DFT results

hexagonal ZrSiC₂ (P6₃mc), +3% biaxial strain in the (0001) plane | GGA-PBEsol | strain normal to the (0001) plane -1.654 %
Mo2Se3Te (P3m1), +2.4% biaxial strain in the (0001) plane | PBE+D3(BJ) | strain normal to the (0001) plane -0.990 %
trigonal Ti₃Nb₃Al₂C₄ (P-3m1), +3% biaxial strain in the (0001) plane | GGA-PBEsol | strain normal to the (0001) plane -2.262 %
rhombohedral Ga₆AlN₃As₄ (R3m), -1% biaxial strain in the (0001) plane | GGA-PBEsol | strain normal to the (0001) plane 0.523 %
rhombohedral HfTiC₂ (R-3m), -1.5% biaxial strain in the (0001) plane | r²SCAN | strain normal to the (0001) plane 0.773 %
hexagonal MoWN₂ (P-6m2), +2% biaxial strain in the (0001) plane | GGA-PBEsol | strain normal to the (0001) plane -1.300 %
InAlN2 (P3m1), +0.5% biaxial strain in the (0001) plane | GGA-PBE | strain normal to the (0001) plane -0.274 %
trigonal HfSSe (P3m1), -1.5% biaxial strain in the (0001) plane | PBE+D3(BJ) | strain normal to the (0001) plane 0.563 %
rhombohedral Fe₄GeSi₃ (R3), +2% biaxial strain in the (0001) plane | GGA-PBEsol | strain normal to the (0001) plane -1.186 %
h-BN (P63/mmc), -1.2% biaxial strain in the (0001) plane | rev-vdW-DF2 | strain normal to the (0001) plane -0.196 %
trigonal ScGe₂SbTe₅ (P3m1), -1% biaxial strain in the (0001) plane | rev-vdW-DF2 | strain normal to the (0001) plane 0.811 %
SnSi5C6 (P3m1), +1.2% biaxial strain in the (0001) plane | GGA-PBE | strain normal to the (0001) plane -0.263 %